- the transition state for diffusion of O into the Si-terminated hexagonal MoSi2(10-11) surface, 1.4 O atoms/nm², between its most stable site on the surface and that up to 2.15 Å deep: rev-vdW-DF2 (remark: the saddle leads to a state with a displaced host atom) maximum host-atom displacement Δr_max 1.58 Å, energy penalty for host lattice deformation 1.86 eV
- transition state for O diffusion into Sc-terminated ScSi(010), axes c < a < b, the most weakly bound atom of an adsorbed layer of 5.2 O atoms/nm² (3 per cell), with the others left on the surface, between its most stable site up to 2.15 Å deep and that 2.15 to 4.3 Å deep: rev-vdW-DF2 (remark: the saddle leads to a state with a displaced host atom) maximum host-atom displacement induced by all O atoms in the cell 0.86 Å, elastic energy stored in the cell's host lattice by all its oxygen atoms 1.31 eV
- interstitial nitrogen just below the copper (111) surface, least strongly bound atom of the N adlayer (9.9 nm⁻², 5 per cell), lowest-energy site at a depth of up to 2.15 Å, other adatoms remaining on the surface: rev-vdW-DF2 (remark: the layer reconstructs the surface, and other reconstructions may be lower; metastable, as a structure with a displaced host atom lies over 1 eV lower) maximum host-atom displacement induced by all N atoms in the cell 1.54 Å, elastic energy stored in the cell's host lattice by all its nitrogen atoms 3.50 eV
- subsurface B_i beneath Si/Ti-terminated Ti5Si3(0001), 2.1 B/nm², most stable site at depth ≤ 2.15 Å: rev-vdW-DF2 maximum host-atom displacement Δr_max 0.09 Å, energy penalty for host lattice deformation 0.08 eV